We ran optB88-vdW on SnGeSi₂O₈ (space group Imm2, No. 44) and found that its average volume per atom is 9.6 Å³/atom. We ran PBEsol on Zn₄CdS₄Se (space group R3m, No. 160) and found that its a is 3.885 Å, its lattice constant c is 48.01 Å, its theoretical density is 4.614 g/cm^3, its average nearest-neighbor distance is 2.350 Å, its min. Zn–1NN distance is 2.312 Å and its longest Zn–X distance (X = first-shell neighbor) is 2.437 Å.